DFT results

Within HSE06+D3(BJ), S3Se3SnZr2 in No. 156 is found to have a me* of 0.46 m_e. NbMo2Al9 intermetallic in No. 69 was studied in HSE, where its density of states within about 0.4 eV of the Fermi energy equals 0.331 states/eV per atom and its maximum phonon frequency at Γ (simulation cell) equals 411.5 1/cm.